Computed values

With TM, we obtain for ZrTaAg (space group P4/nmm, #129) a density of states within about 0.2 eV of the Fermi energy of 0.902 states/eV per atom.
Calculations on YScIn$_{2}$N$_{4}$ (space group R$\bar{3}$m, #166) (uniaxial strain ∥ [0001]: +0.8%) with HSE06 yield a calculated lowest direct bandgap of 3.056 eV.
With DD-r²SCANH, we obtain for Ga$_{3}$BP$_{4}$ (space group R3m, #160) (uniaxial strain ∥ [0001]: -1%) a calculated lowest direct bandgap of 1.544 eV.
Calculations on ordered PdAl$_{0.5}$Ga$_{0.5}$ (space group P4/mmm, #123) with HSE06 yield an elastic stiffness c13 of 145.0 GPa, an elastic stiffness c33 of 204.0 GPa, an elastic stiffness c44 of 68.65 GPa, a Poisson's ratio (Voigt–Reuss–Hill average) of 0.372, a longitudinal sound speed in the polycrystalline material of 4.995 km/s and a v$_{t}$ (polycrystal) of 2.257 km/s.